At the transition-state theory on PBEsol with r2SCAN+rVV10's prefactor level, an isolated Mo adatom on Cu(100) whose top layer contains Zn at a fraction of 1/4 (remark: not checked against measurements; the added element's arrangement is assumed; the prefactor is assumed, and may be tenfold off) shows a rate per path of exchange with a surface atom (25 °C) of 450 s⁻¹, a rate per path of exchange with a surface atom (100 °C) of 41000 s⁻¹, a rate per path of exchange with a surface atom (250 °C) of 7.1e+06 s⁻¹ and a rate per path of exchange with a surface atom (400 °C) of 1.2e+08 s⁻¹.

According to transition-state theory on r2SCAN+rVV10, an isolated Cu adatom on a pseudomorphic Ag monolayer on Mo(110) (remark: not checked against measurements; the clean slab's structure differs between functionals; the added element's arrangement is assumed; the prefactor is assumed, and may be tenfold off) has a rate per path of exchange with a surface atom (25 °C) of 0.0081 s⁻¹, a rate per path of exchange with a surface atom (100 °C) of 6.5 s⁻¹, a rate per path of exchange with a surface atom (250 °C) of 13000 s⁻¹ and a rate per path of exchange with a surface atom (400 °C) of 910000 s⁻¹.